First-principles data

With GGA-PBEsol, we obtain for one adsorbed Fe atom on an Pd(100) substrate a dTS(ad–Pd), shortest, lowest-barrier hop of 2.26 Å, a vertical distance above the clean surface's outermost atom at the saddle of the minimum-barrier hop of 1.63 Å, a q_Bader at the saddle point of the easiest hop of 0.56 e and an adatom spin moment magnitude (Hirshfeld) at the lowest-barrier hopping saddle point of 3.60 Bohr magnetons.
With r2SCAN+rVV10, we obtain for an isolated W adatom on 2 ML of pseudomorphic Pd on Mo(110) (remark: a lower site may have been missed; the adatom is metastable, as it's lower once it enters or rearranges the surface; the adatom is partly embedded, or the surface buckles under it; the added element's arrangement is assumed) a shortest adatom–Pd bond length at the global-minimum site of 2.33 Å, a zad − z_top(clean) at the lowest-energy site of 1.17 Å, a Bader charge at the preferred adsorption site of 0.98 e and an adatom local spin magnetic moment, magnitude, by Hirshfeld analysis at the energetically most favorable site of 0.95 Bohr magnetons.